First-principles data

According to HSE, InGaNAs(11-20) (R3m, #160) (5.6 Å film) has a CBM depth below vacuum of 4.39 eV.
At the HISS+SOC level, In2GaAl2As5(010) (Imm2, #44) (4.1 Å film) shows a CBM depth below vacuum of 3.46 eV.
According to r²SCAN, the (100) surface of CaBiS2Cl (C2/m) (6.6 Å film) has a CBM depth below vacuum of 3.93 eV.
At the HSE level, Cu2CdSiS4(100) (I-42m, #121) (5.4 Å film) shows a CBM depth below vacuum of 4.43 eV.
According to HISS, K2CuNbSe4(010) (Fddd, #70) (16.7 Å film) has a CBM depth below vacuum of 3.26 eV.
According to HSE, Rb2O(11-20) (R-3m, #166) (4.2 Å film) (remark: doubtful: the cells may differ in a second way, such as a distortion that only some of them made, so their differences needn't come from the stated change) has a CBM depth below vacuum of 1.17 eV.
At the HSE level, the (010) surface of Mg2CdZnSe4 (Cm) (8.3 Å film) shows a CBM depth below vacuum of 3.49 eV.
According to rVV10, an ultrathin sheet of ordered MoSe1.6Te0.4 (Cm, #8) (2 layers) has a CBM depth below vacuum of 4.05 eV.
According to r²SCAN, TlInF3(110) (C2/m, #12) (8.4 Å film) has a CBM depth below vacuum of 3.07 eV.
According to HSE, MgCd3S2Te2(010) (Cm, #8) (8.7 Å film) has a CBM depth below vacuum of 3.56 eV.
According to r²SCAN+D3(BJ), the (100) surface of FrNa2AsS4 (I-42m) (14.4 Å film) has a CBM depth below vacuum of 3.49 eV.
At the rVV10 level, an ultrathin sheet of AlGeTe3 (P-31m, #162) (2 layers) shows a CBM depth below vacuum of 4.53 eV.